Simulation summary

According to r2SCAN, monoclinic MnCrF₄ (C2/m) has a net magnetization of 0.2 μB per atom. At the r2SCAN level, orthorhombic Cs₂RhF₇ (Fmmm) shows a calculated bandgap of 0.0 eV. At the HSE06 level, tetragonal Tl₂HgSe₄ (I4̄2d) shows a calculated lowest direct bandgap of 1.41 eV. At the PBE level, orthorhombic ThRu₂B₂ (Fddd) shows a V/N of 15 Å3/atom. At the r²SCAN+U level, orthorhombic NaV₃O₆ (Cmcm) shows a calculated lowest direct bandgap of 0.61 eV. According to r²SCAN+U, BaVO3 (Cmc21) has a density of 4.35 g/cm³ and an energy relative to competing phases of 65 meV atom⁻¹. According to r2SCAN, tetragonal YFe₂Si₂ (I4/mmm) (without spin polarization) has a formation energy of -0.5 eV/atom. At the r²SCAN+rVV10 level, monoclinic Pd₃S₄Cl₂ (C2/m) shows a V/N of 20 Å3/atom. At the r2SCAN level, Ba2ZnO2Br2 (C2/m) shows a calculated lowest direct bandgap of 4.52 eV. According to r2SCAN, tetragonal Li₂IBr (I4̄2d) has a V/N of 29 Å3/atom. According to r2SCAN, NaGeB6P (Amm2) has a density of 2.82 g/cm³, an energy relative to competing phases of 240 meV atom⁻¹, a cohesive energy per atom of 5.11 eV/atom and a density of states at the Fermi energy of 0.01 per eV per atom. At the r2SCAN level, Ta2VCoB4 (Amm2) shows a largest local moment of 1.39 Bohr magnetons, a saturation magnetic polarisation J_s of 0.00 T, a spin polarization ratio at the Fermi energy (absolute value) of 0.0 % and a lowest energy among non-FM spin configurations, referenced to FM of -33 meV per magnetic atom. According to r2SCAN, Sc2Zr3Si4 (P21/c) has a density of 4.75 g/cm³, an energy relative to competing phases of 54 meV atom⁻¹, a cohesive energy per atom of 5.73 eV/atom and a density of states at the Fermi energy of 0.77 per eV per atom. At the r²SCAN+D4 level, rhombohedral IrTe₆Cl₃ (R3̄c) shows a net magnetization of 0.0 μB per atom. At the r2SCAN level, monoclinic Ge₃As₂ (C2/m) shows a modulus of elasticity in shear of 26 GPa and a Young modulus of 62 GPa. According to r2SCAN, tetragonal Lu₂Fe₂₄C (P4/mmm) has a V/N of 13 Å3/atom. According to r²SCAN+U+rVV10, V2SBr4 (C2/c) has a V/N of 29 Å3/atom. At the PBE+U level, double perovskite La₂CoIrO₆ shows a largest local moment of 2.51 Bohr magnetons, a saturation magnetic polarisation J_s of 0.18 T, a spin polarization ratio at the Fermi energy (absolute value) of 93 % and a lowest energy among non-FM spin configurations, referenced to FM of 7 meV per magnetic atom. At the r²SCAN+U level, Na2CrCl4 (P21/c) shows a largest local moment of 3.46 Bohr magnetons, a saturation magnetic polarisation J_s of 0.00 T and a lowest energy among non-FM spin configurations, referenced to FM of -1 meV per magnetic atom. At the r2SCAN level, Cu6TaVS8 (F-43m) shows a calculated bandgap of 1.4 eV. At the r²SCAN+D4 level, (CNCl)3(CCl4) (Pm) shows a formation energy of 0.1 eV/atom. According to r²SCAN+rVV10, tetragonal Ac₂MgSb₄ (I4̄m2) has a density of 7.00 g/cm³, an energy relative to competing phases of 14 meV atom⁻¹, a cohesive energy per atom of 3.92 eV/atom and a density of states at the Fermi energy of 0.25 per eV per atom. According to PBE, NaGaH4 (Cmcm) has a bulk modulus K of 13 GPa. According to r2SCAN, hexagonal Ni₄SiB (P6̄) has a density of 7.81 g/cm³, an energy relative to competing phases of 33 meV atom⁻¹, a cohesive energy per atom of 5.30 eV/atom and a density of states at the Fermi energy of 0.49 per eV per atom. At the r²SCAN+U level, orthorhombic Li₂FeO₄ (Pmn2₁) shows a density of 2.55 g/cm³ and an energy relative to competing phases of 220 meV atom⁻¹. According to r2SCAN, rhombohedral Sc₂PtAl₃ (R3̄m) has a V/N of 17 Å3/atom. According to r²SCAN+rVV10, tetragonal CsRbZrI₆ (P4̄n2) has a formation energy of -1.4 eV/atom. According to PBE, SmRu2 (P63/mmc) has a formation energy of -0.2 eV/atom. According to r2SCAN, tetragonal Li₆BeO₄ (P4₂/nmc) has a density of 2.23 g/cm³, an energy relative to competing phases of 24 meV atom⁻¹ and a cohesive energy per atom of 4.38 eV/atom. According to r²SCAN+U+rVV10, orthorhombic Mn₂Mo₂O₇F₂ (Imm2) has a net magnetization of 0.0 μB per atom. At the r2SCAN level, monoclinic Sb₂O₅ (C2/c) (element: O) shows an average O 1s screening shift of 1.58 eV. According to r2SCAN, hexagonal TaIrBe (P6̄2m) has a density of 16.04 g/cm³, an energy relative to competing phases of -76 meV atom⁻¹, a cohesive energy per atom of 6.98 eV/atom and a density of states at the Fermi energy of 0.38 per eV per atom.